DFT results

VRhPdAu [P4mm]
functional: r²SCAN
shear modulus: 59.9 GPa
Young's modulus: 162 GPa
Poisson ratio: 0.35
density: 12.7 g/cm³
hydrostatic bulk modulus: 184 GPa
universal anisotropy index: 0.71

Ti8Ge2Sb [C2/m]
functional: r²SCAN
shear modulus: 54.6 GPa
Young's modulus: 142 GPa
Poisson ratio: 0.30
density: 5.82 g/cm³
hydrostatic bulk modulus: 120 GPa
universal anisotropy index: 1.6